Simulation summary

DFT-HSE06 run on Sr2ZnO3 (P-3m1), on the lattice of Ca2ZnO3 finished: calculated min. direct gap = 5.028 eV
DFT-HSE06 run on Sc2LiAgS4 (Ima2), in the Sc2LiAgSe4 lattice finished: calculated min. direct gap = 2.087 eV, harmonic average of the effective mass of holes over crystal directions = 0.797 m0